First-principles data

- CoFeO(PO4) (space group Pnma): a study of an altermagnet's splitting in HSE06 (with r²SCAN+U's k-mesh correction) (remark: from a coarse k-mesh) HSE06 mean altermagnetic band splitting 0.013 eV
- tetragonal spinel Mn3O4: a study of an altermagnet's splitting in HSE06 (with r²SCAN+U's k-mesh correction) HSE06 mean altermagnetic band splitting 0.037 eV
- ReK3H6 (space group Fm-3m): a test of r²SCAN's magnetic order (no splitting calculated) HSE06 mean altermagnetic band splitting 0.000 eV
- Fe3GaF12 (space group R-3c): hybrid DFT (HSE06) HSE06 mean altermagnetic band splitting 0.000 eV